DFT results

At the HSE06 level, an O vacancy with added NH near the interface of amorphous ZrO2 on amorphous Al2O3 (0.1 Å into the amorphous Al2O3 from interface 1) (remark: one site in one model; this method missed its lab check) shows a +2/0 CTL referenced to the VBM of amorphous ZrO2 of 1.66 eV.